DFT results

With r2SCAN, we obtain for O2Si [No. 92] (α-cristobalite structure, in tension along [001], other stresses relaxed) a length of the most stretched Si–O bond at 0% tensile strain of 1.614 Å, a length of the most stretched Si–O bond at 1% tensile strain of 1.614 Å and a length of the most stretched Si–O bond at 2.5% tensile strain of 1.613 Å.